crystal; space group; case; functional; remark; result
Co2Se3S12; R3; -; DFT-PBE; -; formation enthalpy -0.10 eV/atom
lithium europium beryllium fluoride LiEuBeF5; P3; -; r²SCAN+U, with Eu²⁺ and U = 5 eV; -; "r2SCAN+U energy of the lowest unoccupied 4f state 14.4 eV; uppermost filled 4f level position calculated with r2SCAN + Hubbard U 3.5 eV"
Ba-Cd-Tl-Pb compound Ba2CdTl2Pb; P3m1; -; DFT (r2SCAN); -; "ρ 8.10 g/cc; decomposition energy ΔEd (compound minus competing phases) 7 meV/atom; cohesive energy per atom 2.57 eV/atom; density of states at the Fermi level 0.07 per eV per atom"
Na2CdS2; P-1; -; DFT (r2SCAN); -; formation enthalpy -1.01 eV/atom
LiGaI3; P-31m; -; r²SCAN+rVV10; -; formation enthalpy -0.85 eV/atom
rubidium vanadium iodide RbVI3; P6_3/mmc; -; r²SCAN+U; -; computed direct gap Eg^dir 2.89 eV
AcUC2H; Imma; -; DFT-PBE; -; magnetic moment per atom 0.00 μB per atom
lead manganese thorium oxide PbMn2ThO6; Pmc2_1; -; PBE+U; -; formation enthalpy -2.43 eV/atom
neodymium nitride Nd2N3; I-43d; -; r²SCAN+rVV10; 4f levels left out; computed direct gap Eg^dir 0.50 eV
cobalt manganese fluoride CoMnF8; Imm2; -; r²SCAN+U; -; ρ 3.96 g/cc
MgAl3SiAs5; C222_1; -; hybrid DFT (HSE06); -; computed direct gap Eg^dir 2.17 eV
cesium strontium thorium fluoride CsSrThF7; Amm2; -; hybrid DFT (HSE06); -; computed bandgap energy 7.73 eV
Sm-Mg-Os compound Sm2Mg3Os; P4/mmm; -; the free ion's multiplets; -; μ_eff (free f ion, 300 K) 1.6 μ_B
Li-Ba-Ca compound Li3Ba2Ca; P6_3/mmc; -; DFT (r2SCAN); -; "ρ 2.29 g/cc; cohesive energy per atom 1.79 eV/atom; density of states at the Fermi level 0.941 per eV per atom"
Mg-Cu-Sn compound MgCu4Sn; F-43m; -; DFT (r2SCAN); -; bulk elastic modulus 116 GPa
thallium chromium bromide TlCrBr3; C2/c; -; r²SCAN+rVV10; -; "maximum magnetic moment on an individual atom 3.48 μ_B; saturation magnetisation μ_0M_s 0.00 T; energy of the lowest non-ferromagnetic order relative to the ferromagnetic state -33 meV per magnetic atom"
gadolinium iridium platinum silicide Gd2Ir3PtSi4; P-4m2; -; DFT (r2SCAN); -; "shear modulus G 102 GPa; Young's modulus (Y) 256 GPa"
Ca4P2O; I4/mmm; -; r²SCAN+rVV10; -; "shear modulus G 50 GPa; Young's modulus (Y) 120 GPa"
Y-Ti-Fe-Co compound YTi3Fe6Co2; P3m1; -; DFT (r2SCAN); -; computed bandgap energy 0.00 eV
sodium actinium vanadium oxide NaAcVO4; P4/nmm; -; DFT (r2SCAN); -; magnetic moment per atom 0.00 μB per atom
molybdenum ruthenium silicide MoRuSi; Pnma; -; DFT (r2SCAN); -; bulk elastic modulus 268 GPa
K4HfMn2As4; I-42m; -; r²SCAN+rVV10; -; cell volume per atom 27.8 A^3/atom
LiC3I; P-1; -; hybrid DFT (HSE06); -; computed bandgap energy 0.00 eV
Hf-Ir-Sn compound HfIrSn; F-43m; -; DFT-PBE; -; cell volume per atom 21.6 A^3/atom
sodium nickel manganese oxide NaNiMn2O6; C2/m; -; r²SCAN+U; -; ρ 4.00 g/cc
anti-Th3P4-type La4Bi3; -; -; DFT (r2SCAN); -; "ρ 8.05 g/cc; decomposition energy ΔEd (compound minus competing phases) 23 meV/atom; cohesive energy per atom 4.34 eV/atom; density of states at the Fermi level 0.59 per eV per atom"
copper aluminum tin sulfide CuAlSnS4; I-4; -; DFT (r2SCAN); -; cell volume per atom 21.9 A^3/atom
magnesium nickel carbide MgNi2C; P4/mmm; -; DFT (r2SCAN); -; magnetic moment per atom 0.17 μB per atom
rubidium nickel palladium fluoride Rb2NiPdF6; R-3m; -; r²SCAN+U; -; computed direct gap Eg^dir 2.45 eV
barium lutetium zinc oxide BaLu2ZnO5; P4/mbm; -; hybrid DFT (HSE06); -; computed bandgap energy 3.90 eV
strontium copper oxide Sr2Cu2O5; P4/mmm; -; DFT-PBEsol; -; magnetic moment per atom 0.06 μB per atom
cobalt vanadium oxide CoVO4; Cmcm; temperature: 1200; PET-MAD corrected by r²SCAN+U; -; "mean linear thermal expansion coefficient from 300 to 1200 K by molecular dynamics with a DFT-corrected potential 7.8 ppm/°C; difference between the largest and smallest axial thermal expansion coefficients over 300–1200 K from molecular dynamics with a DFT-corrected potential 4.8 ppm/°C; magnitude of the mean linear thermal expansion coefficient from 300 to 1200 K 7.8 ppm/°C"